Computed values

Calculations on BaRh2Sn (space group R-3m) with HSE06 yield a frequency of the lowest Γ-point optical mode (negative values denote imaginary frequencies) of 57.86 cm-1.
Calculations on Ba2Cu2CoO2Se2 (space group I4/mmm) with PBEsol yield a density of states N(E) averaged over approximately EF ± 0.2 eV of 0.442 states/eV per atom, a spin polarization near the Fermi level of -57.48 % and a maximum atom-resolved spin moment of 1.812 μB.
With PBEsol, we obtain for LaTiRh2Zn (space group I-4m2) an elastic modulus C33 of 178.1 GPa, an elastic modulus C44 of 12.62 GPa, a Poisson's ratio (Hill) of 0.418, an aggregate compressional wave velocity VP of 4.285 km/s, a vt (polycrystal) of 1.608 km/s and a Debye temperature (elastic) of 205.7 K.
With r²SCAN, we obtain for Mg2SrO3 (space group P-3m1) (remark: without LO-TO splitting) a top zone-centre optical mode of 601 cm-1.
Calculations on CdBe4S4Se (space group I-4m2) with DD-r2SCANH yield a calculated Eg (direct) of 4.401 eV.
Calculations on ZrSSe (space group P21/m) (biaxially strained by +1.5% in the (100) plane) with optPBE-vdW yield an atomic volume of 26 A^3/atom.
Calculations on NbPtTl (space group F-43m) with PBE0 yield a calculated Eg (direct) of 1.774 eV.
Calculations on ordered Mg0.25Cd0.25Zn0.5S (space group I-42m) with r²SCAN yield an atomic volume of 22 A^3/atom.
Calculations on Bi2SnTe (space group I-42d) with PBEsol (remark: without LO-TO splitting) yield a top zone-centre optical mode of 126 cm-1.
Calculations on ordered InSb0.5P0.5 (space group Cm) with PET-MAD-S 1.6 (machine-learned potential) yield a VRH shear modulus G of 24.37 GPa, a Young's modulus (Voigt–Reuss–Hill average) of 63.26 GPa, a highest Γ-point phonon frequency of the simulation cell of 299.1 cm-1, an alloy formation enthalpy from the P63mc parent compounds InSb and InP of 55.05 meV/atom, a Poisson's ratio (Hill) of 0.298 and a theoretical Vickers hardness (Hv, empirical model) of 3.680 GPa.
With GFN1-xTB (tight binding), we obtain for Al6As5Sb (space group P3m1) (-3% biaxial strain in the (0001) plane) an atomic volume of 21 A^3/atom.
With PBEsol, we obtain for ZrNbSiC (space group P63mc) (at the lattice parameters of ZrNbAlC) a phonon resistivity ρph perpendicular to c at T = 300 K of 20.27 μΩ·cm, a c-axis resistivity due to electron-phonon scattering at 300 K of 55.13 μΩ·cm, an electron-phonon coupling constant λ of 0.537 and an electron mean free path λ (300 K) of 5.493 nm.
Calculations on ZrOHI (space group R-3m) with r2SCAN+rVV10 yield a harmonic average of the effective mass of holes over crystal directions of 0.536 m_0.
With r²SCAN, we obtain for AgSc2AsSe2 (space group I-4m2) (remark: without LO-TO splitting) a top zone-centre optical mode of 278 cm-1.
With vdW-DF, we obtain for Sr2SnPbO6 (space group Cm) (remark: doubtful) a harmonic average of the effective mass of holes over crystal directions of 4.292 m_0.
Calculations on Ti2V4CN5 (space group P3m1) (on the lattice of Ti2W4CN5) with HSE06 yield a calculated band gap Eg of 0.0 eV.
Calculations on PbFe2S4 (space group I4/m) with HSE03 (remark: without LO-TO splitting) yield a top zone-centre optical mode of 390 cm-1.
Calculations on BaAl2S4 (space group Cccm) with MS0 (remark: doubtful: it includes the strain energy of another functional's geometry) yield a formation enthalpy of -1.7 eV per atom.
With r²SCAN, we obtain for zinc blende Si0.5Ge0.5 (+1% [110] uniaxial strain) an atomic volume of 21 A^3/atom.
Calculations on La2Ru3Pt (space group R-3m) with SevenNet-l3i5 (machine-learned potential) yield a frequency of the lowest Γ-point optical mode (negative values denote imaginary frequencies) of 32.56 cm-1.
With HSE06, we obtain for BaCuIn (space group P-6m2) an atomic volume of 31 A^3/atom.
With HSE06+BSE, we obtain for FrKF2 (space group R-3m) a binding energy of the lowest zero-momentum exciton of 0.953 eV, an energy of the first bright exciton of 6.073 eV and a refractive index at 589 nm including excitonic effects of 1.603.
Calculations on 3R-GaSe (+1% [1-100] uniaxial strain) with rVV10 yield a ΔE vs. the undeformed cell of 0.604 meV/atom and a uniaxial normal stress (compression negative) of 0.755 GPa.
Calculations on MgGa2SeSTe2 (space group P1) with PBEsol (remark: without LO-TO splitting) yield a top zone-centre optical mode of 324 cm-1.